reaction Ni(EtCp)2* → Ni(EtCp)* + (EtCp)* on Al/Ni-terminated NiAl(110) | harmonic transition-state theory on RPBE//rev-vdW-DF2 (remark: the saddle is mainly another motion than the bond's breaking; the reactant is unbound in this method, so this means little) | log10 of the forward rate constant in s⁻¹ (200 °C) 1.4 | log10 of the forward rate constant in s⁻¹ (300 °C) 3.3 | log10 of the forward rate constant in s⁻¹ (400 °C) 4.7
gaseous W(tBu)Cl5, name: (tert-butyl)pentachlorotungsten | ωB97M-V//ωB97X-D3(BJ) | change in the cation's energy on relaxing from the neutral's geometry (the cation is rearranged) -2.86 eV | change in the anion's energy on relaxing from the neutral's geometry -0.34 eV
O-deficient Sn-doped monoclinic ZrO₂ (P21/c), 3.12% of cations replaced by Sn and 1.56% of O sites vacant without charge compensation, stress-free, one quasi-random Zr31SnO63 cell | r2SCAN meta-GGA (remark: not checked against measurements) | energy relative to the polar Pca21 phase -36.7 meV per formula unit
the gas-phase reaction SEt2 → SHEt + C2H4 | ωB97M-V//PBE0-D3(BJ) (remark: not checked against measurements) | activation enthalpy at 298 K (one step) 286.6 kJ/mol | Gibbs energy of activation at 298 K and 1 bar (one step) 283 kJ/mol | Gibbs energy of activation at 500 K and 1 bar (one step) 280 kJ/mol | Gibbs energy of activation at 700 K and 1 bar (one step) 277 kJ/mol
the reaction AlH3Cl* → AlH3* + Cl* on Mo(110) | harmonic transition-state theory on rev-vdW-DF2 (remark: this method missed its lab check on barriers) | log10 of the backward rate constant in s⁻¹ (300 °C, per site at unit coverages) 5.6
boundary of a (314̄3) twin in WC (structure type WC) | RPBE (remark: not checked against measurements) | grain boundary energy 3.313 J/m²
COS on hydroxylated monoclinic ZrO₂(1̄11) with 4.5 bridging OH per nm², coverage 0.75 per nm², intact | r2SCAN+rVV10 (remark: a bond of the surface opens) | shortest bond from adsorbate S to surface Zr 2.75 Å | shortest bond from adsorbate O to surface Zr 2.39 Å | shortest bond from adsorbate C to surface O 1.35 Å | shortest hydrogen bond (O-H···S, from the surface's H to the acceptor) 2.52 Å | largest change in S-C bond length on adsorption 0.166 Å | largest change in C-O bond length on adsorption 0.079 Å
B_Si at the coincidence interface of B20 CoSi(001) with O-terminated α-quartz SiO₂(0001), substituting for Si 3.3 Å from the interface plane, one solute atom per 1.54 nm², matched at 8:7 surface cells, rotated by 0°, SiO2 strained by 2.9% and 1.8% | r2SCAN meta-GGA (remark: not checked against measurements; an idealized interface, with no sites tried inside the SiO2; the partner has distorted; the host has moments that may be an artifact; the interface was relaxed in a higher electronic state) | segregation energy from a substitutional site in bulk CoSi (negative if bound) -1.26 eV
asymmetric 43.2° grain boundary (5 -8 4)/(-10 -2 1) (Σ35) in CsCl-type RhAl | r2SCAN meta-GGA (remark: not checked against measurements) | grain boundary energy 1.73 J/m²
4H-silicon carbide, V_Si-Cl_C associate, 4H polytype, charge 0, spin 1/2, on the hexagonal site of C and the quasi-cubic site of Si, about C1 symmetry, nucleus: C with 4 Si at 1.88 to 1.90 Å, 2.91 Å from the atom with the most spin | HSE06 hybrid DFT | isotropic ¹³C hyperfine coupling a 15.6 MHz | axial ¹³C hyperfine coupling b (A∥ = a + 2b) 6.11 MHz | net spin on the atom (in its Voronoi cell) 0.052 electrons | net s spin on the atom (in its PAW sphere) 0.003 electrons | net p spin on the atom (in its PAW sphere) 0.032 electrons
amorphous In-Ga-Zn oxide (In:Ga:Zn = 2:1:1), O atom (bonded to 2 In and 2 Zn; 3.83 Å from the defect) at interstitial H (charge -1; as H on metal; nearest metals Zn at 1.6 Å, In at 2.0 Å, In at 2.4 Å, Zn at 2.8 Å and Ga at 3.7 Å) | r2SCAN meta-GGA (remark: not checked against measurements; a learned potential made the glass; usually not the lowest form at this charge; includes a lasting rearrangement of the glass; without the cell's charged background, about 0.2 eV higher per unit of positive charge; with the core hole its sign may differ) | initial-state O 1s binding-energy shift (relative to its element's mean in the defect-free film) -0.28 eV | initial-state O 1s binding-energy shift (relative to the same atom without the defect) -0.01 eV
near-interface oxygen vacancy in a-HfO₂/a-In₂O₃, 1.0 Å into the amorphous HfO2 from interface 1 | TASK (remark: one site in one model; one charge is only metastable; a lower structure may be missing; the same calculation in HSE06 missed its lab check) | transition level above valence band of amorphous In2O3 (+2/+1) 2.85 eV | transition level above valence band of amorphous In2O3 (+2/0) 2.44 eV
polar orthorhombic (Pca21) HfO2 with uncompensated vacancies on 1.56% of the O sites, (111) film at +2% biaxial strain, Hf32O63 cell, uniform polarization reversal with the polar and spacer layers swapping roles | r2SCAN+rVV10 (remark: this method missed its lab check; another path to the same state is lower; real films switch at far lower fields) | intrinsic coercive field from the path's steepest slope (forward) 15.2 MV/cm | intrinsic coercive field from the path's steepest slope (backward) 14.3 MV/cm
isolated F⁰–Cr⁰ atom pair, lowest electronic state found, head-on collision, by centre-of-mass energy | scalar-relativistic CCSD(T) (remark: not checked against measurements) | distance of closest approach (at 1 eV) 1.329 Å | distance of closest approach (at 3 eV) 1.282 Å | distance of closest approach (at 10 eV) 1.171 Å | distance of closest approach (at 30 eV) 0.992 Å | distance of closest approach (at 100 eV) 0.754 Å | distance of closest approach (at 300 eV) 0.566 Å
SiClF₂(ads) on the mixed Mo–Si termination of tetragonal MoSi₂(110) | rev-vdW-DF2 | shortest bond from adsorbate Si to surface Mo 2.49 Å | shortest bond from adsorbate Cl to surface Mo 2.63 Å | F-Si bond length within the adsorbate 1.61 Å | Si-Cl bond length within the adsorbate 2.41 Å
aqueous cleavage of the Si-O bond of Si(OH)2-O in the ring Si(OH)2O(Si(OH)2O)3 (a cluster model of SiO2) by HF with H3O⁺, 3 further explicit waters, etchant at 1 mol/L, its parts already together, associative path | r2SCAN-D4/SMD//B3LYP-D4 (remark: this method missed its lab check) | Gibbs energy of the reactant complex relative to the separated reactants (25 °C) 1.2 kJ/mol | Gibbs energy of the first transition state relative to the separated reactants (Si-F forms and H transfer, 25 °C) 39.9 kJ/mol | Gibbs energy of the first intermediate relative to the separated reactants (adduct, 25 °C) 20.2 kJ/mol | Gibbs energy of the second intermediate relative to the separated reactants (adduct, 25 °C) 26.0 kJ/mol | Gibbs energy of the third transition state relative to the separated reactants (H transfer, 25 °C) 39.1 kJ/mol | Gibbs energy of the third intermediate relative to the separated reactants (adduct, 25 °C) 33.6 kJ/mol
Si (Fd-3m), in tension along [221], other stresses relaxed | r2SCAN meta-GGA (remark: this method missed its lab check) | ideal tensile strength (first peak of the true stress) 22.2 GPa | ratio of the ideal strength to the Young's modulus 0.121
m-Hf₀.₅Zr₀.₅O₂ (100) slab in vacuum (P21/c, 6 cation layers), Hf and Zr in alternate planes, with 1 × (O added as a peroxide) on each face per 27 Å² cell | one-shot HSE06 on r2SCAN+rVV10 orbitals and geometries (remark: this method missed its lab check; the k-mesh can miss a band edge) | ionisation energy (from the bulk band edge, face with the higher vacuum level) 9.61 eV | ionisation energy (from the bulk band edge, face with the lower vacuum level) 8.68 eV
dried amorphous SiO₂ surface with strained, exposed Si and a free OH density of 1.4 nm⁻², surface Si atom (bonded to 4 O, and to N of the adsorbate; 1.5 Å below the adsorbate-free surface's top heavy atom) beside intact adsorbed N2H4, coverage 0.69 per nm² | r2SCAN ΔSCF on r2SCAN+rVV10 geometries (remark: its lab check passed, but had no case like this; one small patch, and a learned potential made the glass; the surface is metastable, as it has a lower form) | core-level Si 2p3/2 binding energy (from the vacuum level of the adsorbate-free surface, calibrated to one measured line) 109.28 eV | core-level Si 2p3/2 binding-energy shift (relative to the substrate's own line) 0.47 eV | initial-state part of the Si 2p3/2 shift (relative to the substrate's own line) 0.72 eV | final-state (screening) part of the Si 2p3/2 shift (relative to the substrate's own line) -0.25 eV
amorphous ternary oxide containing indium and gallium in a mole ratio of 1 to 1, O atom (bonded to 2 In and 1 Ga; 3.07 Å from the defect) at interstitial H (charge -1; as H on metal; nearest metals Ga at 1.7 Å, In at 2.0 Å, In at 2.7 Å, Ga at 3.0 Å and In at 3.6 Å) | HSE06 on r2SCAN geometries (remark: such values missed their lab check; a learned potential made the glass; usually not the lowest form at this charge) | quadrupole coupling C_Q of ¹⁷O 4.36 MHz
zinc-blende aluminum phosphide, Cl_P, charge +2, no free-carrier scattering | PBEsol (partly with r2SCAN force constants) + T-matrix and Boltzmann transport (remark: the same calculation in r2SCAN missed its lab check on dopants that give free carriers; the defect's scattering is probably a little low) | lattice thermal conductivity at 300 K (1e17 defects/cm³) 82.4 W/(m K) | lattice thermal conductivity at 300 K (1e18 defects/cm³) 80.6 W/(m K) | lattice thermal conductivity at 300 K (1e19 defects/cm³) 70.2 W/(m K) | lattice thermal conductivity at 300 K (1e20 defects/cm³) 43.7 W/(m K) | lattice thermal conductivity at 300 K (1e21 defects/cm³) 17.1 W/(m K)
bare Mo(110) versus amorphous InGaZnO4 with 6.9 OH per nm², initial uptake of MoO2Cl2 after the inhibitor (dimethylamino)trimethylsilane (100 Pa; a layer with a one-molecule gap in each cell wherever it stays), precursor at 10 Pa | transition-state theory on r2SCAN+rVV10 (no better than guessing on published processes) (remark: this method missed its lab check on sticking probabilities; first steps on ideal surfaces, not a film's selectivity; one patch of a glass that a learned potential made; the limits are for a further step that takes 1 s or no time; the slab has a lower form; this approach missed its lab check on selectivity; uptake on InGaZnO4 is rough; uptake on Mo(110) may be too high) | lower limit of log10 of the uptake rate on Mo(110) over that on InGaZnO4 (400 °C) 0.0 | upper limit of log10 of the uptake rate on Mo(110) over that on InGaZnO4 (400 °C) 3.6
free-standing (010) slab of polar orthorhombic (Pca21) HfO₂ with 6 cation layers, polar axis c, bare | PBEsol on r2SCAN+rVV10 geometries (remark: not checked against measurements) | surface energy (mean of both faces) 1.9 J/m2 | energy relative to the bulk monoclinic (P21/c) phase 584.5 meV per cation | energy of the crystal that it was cut from relative to the bulk monoclinic (P21/c) phase 60.0 meV per cation | magnitude of the difference between its faces' vacuum levels 0.00 eV
non-crystalline In–Ga–Zn oxide with [In]:[Ga]:[Zn] = 2:3:1, O atom (bonded to 3 In; 3.58 Å from the defect) at interstitial H (charge -1; as a hydroxyl; nearest metals Ga at 2.4 Å, In at 2.6 Å, Ga at 2.6 Å, In at 3.0 Å and Zn at 3.1 Å) | HSE06 on r2SCAN geometries (remark: such values missed their lab check; a learned potential made the glass; metals trap two of the electrons, and in HSE06 such forms are almost never as stable as charge +1) | quadrupole coupling C_Q of ¹⁷O 3.63 MHz
amorphous SiO₂ with one OH group per six Si atoms (Si₃₆O₇₅H₆ model), reaction Si-O + H2 → Si-H + H-O of one molecule with one Si-O bond, at one 1.63 Å bond picked for a low product, with the attacked Si bonded to 4 O, and the leaving O to 2 Si at an angle of 125° to the bond | r2SCAN+rVV10 (remark: this method missed its lab check on reaction energies; the glass is a bond-switching model) | reaction energy (from the free gas and the empty glass, negative if favourable) 0.58 eV
bare W(110), (cyclopentadienyl)tris(dimethylamido)hafnium adsorbed on a full inhibitor layer of butanoic acid (bound by nPrCOOH → C4H7O* + O* + ½ H2; 4.0 per nm²), 1.48 nm² cell, gas at 10 Pa | transition-state theory on rev-vdW-DF2//r2SCAN+rVV10 (remark: not checked against measurements; with estimated vibrations) | log10 of the equilibrium fractional coverage by the intact molecule, ignoring reactions (250 °C) -7.7
non-crystalline In–Ga–Zn oxide with [In]:[Ga]:[Zn] = 1:1:2, In atom (bonded to 5 O at 2.10 to 2.19 Å), defect-free, quenched sample 3 | LAK on r2SCAN geometries (remark: such values missed their lab check, which had only other elements; a learned potential made the glass) | quadrupole coupling C_Q of ¹¹⁵In 178 MHz
clean amorphous InGaZnO₄ surface, C atom (bonded to 2 C and 2 Co) of intact adsorbed dicobalt hexacarbonyl tert-butylacetylene, coverage 0.86 per nm² | r2SCAN on r2SCAN+rVV10 geometries (remark: one small patch, and a learned potential made the glass) | Bader charge of C (ground state) -0.26 e | Bader charge of C (with the core hole, counting its charge) -1.20 e | adsorbate's gain of Bader electrons with the core hole (which overstates the charge transfer) 0.09
P21/c Hf₀.₅Zr₀.₅O₂, clamped to the polar phase's (011) plane at +1% biaxial strain, in its own lowest orientation, one quasi-random Hf16Zr16O64 cell | DFT (PBEsol) (remark: not checked against measurements) | mean static permittivity (at fixed strain) 21.0 | static permittivity normal to the film (at fixed strain, with its long axis in the film's plane and its twofold axis at about 45° to the film's normal) 23.3 | mean optical permittivity 5.20 | lowest principal static permittivity (at fixed strain) 15.9 | middle principal static permittivity (at fixed strain) 23.2 | highest principal static permittivity (at fixed strain) 24.0
α-germanium, O_Ge, charge -2, O relaxed off the site, like an interstitial beside a vacancy, no free-carrier scattering, 1e20 defects/cm³, 300 K, relaxation-time approximation | r2SCAN + T-matrix and Boltzmann transport (remark: this method missed its lab check on dopants that give free carriers; rough, as its electronic state depends on the k-points; rough, as an atom is too loosely held to be harmonic; sensitive to a small gap between the defect's levels) | phonon frequency (below which 50% of the heat is carried) 0.85 THz | phonon mean free path (below which 50% of the heat is carried) 520 nm
gas-phase reaction [Mg(iBu)2]2 → 2 Mg(iBu)2 | ωB97M-V//PBE0-D3(BJ) (remark: not checked against measurements) | dissociation enthalpy at 298 K 105.1 kJ/mol | Gibbs energy of reaction at 298 K and 1 bar 46 kJ/mol | Gibbs energy of reaction at 500 K and 1 bar 5 kJ/mol | Gibbs energy of reaction at 700 K and 1 bar -35 kJ/mol
amorphous HfOF2, reaction Hf* + 4 F* + 3 CH4(g) → Hf vacancy + HfF(CH3)3(g) + 3 HF(g) at a top Hf atom (originally bonded to 6 F), 1.39 nm² cell | HSE06-D3(BJ)//r2SCAN+rVV10 (remark: r2SCAN+rVV10 missed its lab check on which materials etch; one site of one small amorphous model) | overall reaction energy per atom removed 9.40 eV